According to HSE06, Y on Sn's site in rutile SnO2 in P42/mnm (remark: a lower state may be missing; not checked against measurements) has a zero-phonon line for electron capture in charge state 0 of 2.34 eV, a structural relaxation energy after a defect of charge 0 captures an electron of 1.30 eV, a mean phonon energy ħω for electron capture at q = 0 of 48 meV, a Huang–Rhys factor (lower bound) for electron capture in the 0 charge state of 26.9, a classical electron capture barrier for charge state 0 of 0.21 eV and a luminescence band maximum for radiative capture of an electron by the defect with charge 0 of 1.04 eV.

At the LAK on r2SCAN geometries level, a Ga atom (bonded to 5 O; to 4 O without the defect; 3.21 Å from the defect) at interstitial H (charge -1; as H on metal; nearest metals Ga at 1.5 Å, In at 1.9 Å, In at 3.1 Å, Ga at 3.2 Å and Ga at 3.2 Å) in a-In-Ga-O (cation ratio In:Ga = 1:1) (remark: such values missed their lab check; a learned potential made the glass; usually not the lowest form at this charge; the sign means little, as η is near 1) shows a ⁷¹Ga quadrupolar coupling constant C_Q of 15.3 MHz.

At the r2SCAN with HSE06 band edges level, Pb on Ga's site in zinc-blende GaAs in F-43m (remark: this method missed its lab check on levels) shows a zero-phonon energy for hole capture at a centre of charge 0 of 1.20 eV, a lattice relaxation energy for hole capture by the 0 charge state of 0.14 eV, an average phonon energy for hole capture in charge state 0 of 26 meV, a lower bound on the HR factor for hole capture at charge 0 of 5.3, a crossing-point barrier for nonradiative multiphonon hole capture by the center in charge state 0 of 2.10 eV and a spectral width of the emission at T = 300 K (h⁺ capture, initial q = 0) of 0.20 eV.

At the ωB97X-D3(BJ) level, gaseous MgCpBr (name: bromo(cyclopentadienyl)magnesium) shows a q_Hirshfeld(Mg) of 0.57 e, a cyclopentadienyl Hirshfeld charge q(Cp) of -0.21 e and a q_Hirshfeld(Br) of -0.36 e.

According to r2SCAN, a defect pair of an aluminum monovacancy and silicon substituting for aluminum in sapphire (alumina) (in its lowest form at each charge) (remark: not checked against measurements) has a min eig(Pij), elastic dipole tensor, q = -2, EF − E_VBM = 0 (positive for expansion) of -3.8 eV, a second-largest principal value of the elastic dipole tensor Pij at q = -2 with the Fermi level at the valence band edge (positive sign for expansion) of 3.1 eV and a maximum eigenvalue of the elastic dipole tensor Pij for q = -2 and EF = E_VBM (positive = expansive) of 3.1 eV.

At the r2SCAN on r2SCAN+rVV10 geometries level, a surface O atom (bonded to Hf, and to Mo of the adsorbate; accepting an H bond from O; level with the adsorbate-free surface's top heavy atom) beside the adsorbed product of the step O-H* + Mo(NtBu)2(NMe2)2 → O-Mo(NtBu)2(NMe2)* + HNMe2 on hydroxylated (-111) face of monoclinic-phase HfO2 bearing 2.3 terminal and 2.3 bridging OH groups per square nanometer (coverage 0.76 per nm²) (remark: the product may have lower forms) shows a ground-state Bader charge of O of -1.13 e and a q_Bader(O) with the core hole (hole charge included) of -0.73 e.

At the RPBE//rev-vdW-DF2 level, AlH3(ads) → AlH2(ads) + H(ads) on Al-terminated Al3Ti(110) shows an activation energy from the adsorbed reactant of 0.37 eV and an apparent activation energy relative to the gas-phase reactant of -1.20 eV.

At the LAK on r2SCAN geometries level, an O vacancy holding one H (charge 0; as H on metal; the missing O was bonded to 2 In and 1 Ga; nearest metals Ga at 1.7 Å, In at 2.3 Å, In at 3.3 Å, Ga at 3.5 Å and Zn at 3.7 Å) in a-InGaZnO4 obtained at a quenching rate of 270 K ps⁻¹ (remark: not checked against measurements; a learned potential made the glass; this form is never the stable one in HSE06) shows an rms EPR linewidth ΔB_rms (whole pattern, In, Ga and H hyperfine structure) of 757.4 mT, an rms EPR linewidth ΔB_rms (whole pattern, In, Ga and H hyperfine structure, top-contributing nucleus left out) of 8.7 mT and a PR_spin (fraction of cell, ≈170 atoms) of 0.024.

According to RPBE, V3B4 in Immm (remark: not checked against measurements) has an areal ballistic conductance for transport normal to the (111) plane of 0.805 ×10¹⁵ S/m² and an orientation-averaged ballistic conductance per unit area of 0.801 ×10¹⁵ S/m².

According to r2SCAN, a Zn atom (bonded to 5 O; to 4 O without the defect; 3.93 Å from the defect) at interstitial H (charge -1; as a hydroxyl; nearest metals Zn at 2.3 Å, Zn at 2.5 Å, Zn at 2.6 Å, In at 2.9 Å and Zn at 2.9 Å) in amorphous mixed oxide of indium, gallium and zinc in the atomic proportions 1:1:2 (remark: not checked against measurements; a learned potential made the glass; it may ionize in a larger cell; metals trap two of the electrons, and in HSE06 such forms are almost never as stable as charge +1; includes a lasting rearrangement of the glass; without the cell's charged background, about 0.2 eV higher per unit of positive charge; with the core hole its sign may differ) has a Zn 1s binding energy shift in the initial-state approximation, relative to the Zn mean in the pristine film of 0.02 eV and a defect-induced initial-state shift in the Zn 1s binding energy of the same atom of -0.12 eV.

According to scalar-relativistic PBE0, an isolated Rh⁰–Pd⁰ atom pair (lowest electronic state found, head-on collision, by centre-of-mass energy) (remark: not checked against measurements) has a r_min at 1 eV of 1.899 Å, a r_min at 3 eV of 1.797 Å, a r_min at 10 eV of 1.619 Å, a r_min at 30 eV of 1.406 Å, a r_min at 100 eV of 1.150 Å and a r_min at 300 eV of 0.919 Å.

At the LAK on r2SCAN geometries level, an O atom (bonded to 2 In and 1 Ga; 2.27 Å from the defect) at an O vacancy (charge +2; the missing O was bonded to 2 In and 1 Ga; nearest metals Ga at 1.8 Å, In at 2.5 Å, In at 2.6 Å, In at 2.9 Å and In at 3.4 Å) in amorphous In-Ga oxide (In:Ga = 2:1) (remark: such values missed their lab check; a learned potential made the glass; includes a lasting rearrangement of the glass) shows a ¹⁷O quadrupole coupling constant (C_Q) of 4.16 MHz.

According to r2SCAN+rVV10, SiH2(NHtBu)2 adsorbed on dried amorphous SiO2, with strained, exposed Si and 1.4 free OH per nm² (coverage 0.69 per nm², intact) (remark: one small patch, and a learned potential made the glass; the surface is metastable, as it has a lower form) has a min. d(N–Si), adsorbate N to surface Si of 1.94 Å, a shortest H···N hydrogen-bond distance (surface O-H donor) of 1.90 Å, a largest change in Si-N bond length on adsorption of 0.144 Å, a largest change in C-N bond length on adsorption of 0.079 Å and a largest change in Si-H bond length on adsorption of -0.019 Å.

At the HSE06 level, interstitial H in amorphous In-Ga-Zn oxide (In:Ga:Zn = 1:3:2) (168-atom sample no. 3) (remark: a learned potential made the glass; the activation energy is too high, to judge by measurements) shows an Em (long-range, from the deepest site), q = +1 of 1.84 eV.

At the HSE06-D3//r2SCAN+rVV10 level, InCl3 adsorbed on bare Si(100), with buckled dimers (p(2×2)) (coverage 0.85 per nm², intact) (remark: the same calculation in r2SCAN+rVV10 missed its lab check; partly dissociated, with a bond stretched by over 18%; counts from the monomer, though the vapour can be largely dimers; at best metastable, as a reacted form is lower in r2SCAN+rVV10) shows an Ead (negative values indicate attraction to the surface) of -3.60 eV.

At the BEEF-vdW on rescaled rev-vdW-DF2 geometries level, a single As_Si defect 0.6 Å beneath the Si-terminated (111) surface of C54-TiSi2 (axes a < b < c) (remark: the same calculation in rev-vdW-DF2 missed its lab check on pure metals; the clean surface is partly reconstructed) shows a formation energy of substitutional As at the Si site relative to AsH3(g) − 3/2 H2(g) and Si(s) of -1.27 eV and a solute segregation energy (zero at the corresponding site 4.4 Å deep, negative where this site is more stable) of -0.79 eV.

According to r2SCAN, Cr on C's site in 4H-SiC in P63mc (on the 2a site with 4 Si neighbours at a mean 1.89 Å) has a dNN(Cr–Si) at q = -1 of 2.10 Å and a Cr displacement from the ideal lattice site, charge state -1 of 1.11 Å.

According to TASK, H-decorated O vacancy near the interface of amorphous Al2O3 on amorphous InGaZn4O7 (6.4 Å into the amorphous InGaZn4O7 from interface 1) (remark: one site in one model; a metastable level in HSE06; the glass itself may hold the carrier; the passivant doesn't stay bonded at the defect; includes a wider rearrangement of the stack; the same calculation in HSE06 missed its lab check) has a (+3/+2) charge transition level above the VBM of amorphous InGaZn4O7 of 1.67 eV and a (+2/+1) charge transition level above the VBM of amorphous InGaZn4O7 of 0.90 eV.

At the scalar-relativistic r2SCAN level, an isolated O⁰–Si⁰ atom pair (lowest electronic state found) shows a HOMO energy at 0.1 Å of -2.60 eV, a HOMO energy at 0.125 Å of -1.34 eV, a HOMO energy at 0.15 Å of -2.10 eV, a HOMO energy at 0.2 Å of -4.77 eV, a HOMO energy at 0.25 Å of -6.32 eV and a HOMO energy at 0.3 Å of -6.01 eV.

At the HSE06-D3(BJ)//r2SCAN+rVV10 level, the etch step (*N)2(*NH)Si(OH) + HF(g) → (*N)2(*NH)SiF + H2O(g) (HF replacing OH) on β-Si3N4(0001) with 6.0 NH2 and 6.0 NH per nm² (1.50 nm² cell) shows a theoretical energy gap Eg of the thin slab with its surface states prior to the reaction of 4.39 eV, a slab HOMO energy vs. vacuum before the reaction step of -5.08 eV, a lowest unoccupied orbital energy of the initial slab on the absolute vacuum scale of -0.69 eV, a theoretical electronic band gap of the thin slab in the transition structure, with surface states included of 4.23 eV, a theoretical thin-slab band gap including surface states after the reaction step and removal of any gaseous product of 4.30 eV and an E_HOMO − E_vac of the slab (after the step, any gaseous product desorbed) of -5.04 eV.

According to r2SCAN, a Ga atom (bonded to 4 O; 2.42 Å from the defect) at interstitial H (charge -1; as a hydroxyl; nearest metals Ga at 2.4 Å, Zn at 2.6 Å, In at 2.7 Å, In at 2.7 Å and Zn at 3.0 Å) in amorphous mixed oxide of indium, gallium and zinc in the atomic proportions 1:3:6 (remark: not checked against measurements; a learned potential made the glass; metals trap two of the electrons, and in HSE06 such forms are almost never as stable as charge +1; without the cell's charged background, about 0.2 eV higher per unit of positive charge; with the core hole its sign may differ) has a Ga 1s binding energy shift in the initial-state approximation, relative to the Ga mean in the pristine film of -0.05 eV and a defect-induced initial-state shift in the Ga 1s binding energy of the same atom of 0.44 eV.

According to r2SCAN, substitutional Fe on the W site at the maximum of the generalized stacking fault energy (GSFE) curve for 1/2[11-1] slip on the (112) plane in tungsten (W) in Im-3m (remark: not checked against measurements) has a ΔE_seg (site adjacent to the fault plane, nearest position, negative = segregation favored) of -0.598 eV.

At the HSE06 level, hydrogen substituting for germanium in ordered Ge0.25Si0.75 in P-4m2 (an ordered alloy) (remark: may be too deep; this method missed its lab check on levels) shows a spectral width of the emission at T = 300 K (h⁺ capture, initial q = -1) of 0.29 eV.

According to r2SCAN+rVV10, the etch step HBr(g) → Br (on 3 W) + H (on 3 W) (HBr breaking its H-Br bond) on bare WC(0001), ending in W (0.88 nm² cell) has a zero-point correction to ΔEr, infinitely separated reactants to product of 0.07 eV.

At the HSE06 on r2SCAN geometries level, a Ga atom (bonded to 4 O; 2.85 Å from the defect) at an O vacancy holding two H (charge +2; as one H on metal and a hydroxyl; the missing O was bonded to 4 Ga; nearest metals Ga at 1.8 Å, Ga at 2.1 Å, Ga at 2.2 Å, Ga at 2.4 Å and Ga at 3.3 Å) in Ga2O3 with an amorphous structure (remark: such values missed their lab check; a learned potential made the glass) shows a ⁷¹Ga quadrupolar coupling constant C_Q of 12.9 MHz.

According to r2SCAN-D4//ωB97X-D3(BJ), the gas-phase dissociation La(iPr-fmd)2 → La(iPr-fmd) + iPr-fmd (iPr-fmd: N,N'-diisopropylformamidinato) (remark: not checked against measurements; a ground state's spin is unsure) has a bond dissociation energy at 0 K of 4.83 eV.

At the PBE0-D3(BJ)//ωB97X-D3(BJ) level, the gas-phase dissociative electron attachment e⁻ + SbCl3(PH3) → SbCl2(PH3)⁻ + Cl (remark: not checked against measurements) shows a thermochemical onset at 0 K of 1.44 eV.

At the ωB97X-D3(BJ) level, gaseous Ga(SiMe3)Cl2 (name: dichloro(trimethylsilyl)gallium) shows a zero-point vibrational energy (ZPVE) of 3.127 eV.

According to ωB97M-V//ωB97X-D3(BJ), the gas-phase dissociation iPr⁻ → CMe2⁻ + H (parent molecule: isopropyl radical) (remark: not checked against measurements; more diffuse functions might bind the anion more; the ion is at best metastable) has a dissociation energy at 0 K of 3.82 eV.

According to r2SCAN, polar orthorhombic (Pca21) ZrO2 with Ga on 3.12% of the cation sites and Ta on 3.12% of the cation sites (stress-free, one quasi-random Zr30GaTaO64 cell) (remark: not checked against measurements) has an average high-frequency dielectric constant ε∞ of 5.03.

According to PBEsol on rescaled r2SCAN geometries, a pair of substitutional tantalum (replacing copper) and interstitial boron atoms in copper (Cu) in Fm-3m (108-site supercell) (remark: not checked against measurements; the lone B has another site of nearly the same energy) has a binding energy of the lowest-energy configuration found (positive = attractive) of 0.411 eV.

At the PW6B95-D3(BJ)//ωB97X-D3(BJ) level, the gas-phase protolysis NbI5 + HCl → NbClI4 + HI (remark: the same calculation in ωB97M-V missed its lab check on transition metals' reaction enthalpies) shows a 298 K reaction enthalpy of -3.3 kJ/mol.